Compound	System	Method	Harmonic wavenumber [cm-1]
otherwise hydrogen-covered silicon (110) face	band of the Si-H stretch of SiH bonded to Ge and two Si (one mode per cell) beside the reacting site before the step SiH3CH3(g) → SiH2CH3* + H* (at two bonded surface atoms (bare Ge and bare Ge)), cell area 1.3 nm²	DFT (PBEsol)	2061
gallium nitride (GaN)	N interstitial next to Si replacing Ga, charge +1, Cs symmetry, local vibrational mode: the 3rd highest of 11, mainly a stretch of N-Si	HSE06 at r2SCAN's lattice	838